Simulation summary

| crystal | symmetry | functional | result |
|---|---|---|---|
| Y4SbAs2Se | P2/m | r²SCAN+rVV10 | resistivity times mean free path along worst axis 28.1 ×10⁻¹⁶ Ω m² |
| CsUTeO6 | Imma | r2SCAN meta-GGA | nearest neighbours (Te–O) 1.91 Å; nearest neighbours (U–O) 2.11 Å; nearest neighbours (Cs–O) 3.34 Å |
| C8H11ClCoN3O5P | C2/m | r²SCAN+rVV10 | nearest neighbours (O–H) 0.97 Å; nearest neighbours (C–H) 1.08 Å; nearest neighbours (C–N) 1.31 Å; nearest neighbours (C–C) 1.39 Å; nearest neighbours (P–O) 1.52 Å; nearest neighbours (Co–O) 2.08 Å |
| EuB2H6 | C2/m | r2SCAN meta-GGA | electrons per atom (filled shells, H 1s) 0.9; band centre from the valence band top (filled shells, H 1s) -6.55 eV |
| CsMoP2O7 | P21/c | r²SCAN+U | nearest neighbours (P–O) 1.50 Å; nearest neighbours (Mo–O) 2.09 Å; nearest neighbours (Cs–O) 2.98 Å |
| PdAu3In | Cmcm | r2SCAN meta-GGA | interband ε2 (3 eV) 9.6; interband ε2 (5 eV) 5.5 |
| TaNb2Zn | P4mm | r2SCAN meta-GGA | reflectance (450 nm) 54 %; reflectance (550 nm) 59 %; reflectance (633 nm) 62 %; reflectance (650 nm) 62 % |
| Ba3CuTa2O9 | C2/m | r2SCAN meta-GGA | volume 14 Å³/atom |
| Y6Sn2TeSe3 | C2/m | r²SCAN+rVV10 | mean Bader basin volume (Y) 16.7 Å³; mean Bader basin volume (Sn) 40.3 Å³; mean Bader basin volume (Te) 39.4 Å³; mean Bader basin volume (Se) 33.5 Å³ |
| MnAu8In2 | Immm | r2SCAN meta-GGA | nearest neighbours (Au–Au) 2.82 Å; nearest neighbours (Au–In) 2.83 Å; nearest neighbours (Mn–Au) 2.83 Å |
| Y3PdGa3Si2 | P-62m | r2SCAN meta-GGA | interband ε2 (0.5 eV) 29; interband ε2 (0.75 eV) 22; interband ε2 (1 eV) 18; interband ε2 (1.25 eV) 22; interband ε2 (1.5 eV) 24; interband ε2 (2 eV) 23 |
| Ca2TiPd3Sb4 | P-4m2 | r2SCAN meta-GGA | sizes of spin moments (with spin-orbit coupling, Ti) 0.59 μB |